{"formula": "AgFeO4", "sg": "I-4, #82", "case": "(100) biaxial strain, ε = -0.8%", "xc": "DFT-r2SCAN", "length of lattice vector c [Å]": 4.503, "crystallographic density D_x [g/cm3]": 4.567, "mean nearest-neighbor separation [Å]": 1.716, "distance from iron to the closest atom in its first coordination shell [Å]": 1.640, "longest Fe–neighbour distance in the first coordination sphere [Å]": 1.640}
{"formula": "UOsGa5", "sg": "P4/mmm", "case": "+1% biaxial strain in the (100) plane", "xc": "DFT-PBEsol", "length of lattice vector c [Å]": 6.676, "crystallographic density D_x [g/cm3]": 10.29, "mean nearest-neighbor separation [Å]": 2.655, "distance from gallium to the closest atom in its first coordination shell [Å]": 2.531, "longest Ga–neighbour distance in the first coordination sphere [Å]": 3.065, "lattice strain perpendicular to the (100) planes [%]": -0.596, "measured": "unstrained UOsGa5 (HoGa5Co type, P4/mmm): a = 4.318, c = 6.813 Å"}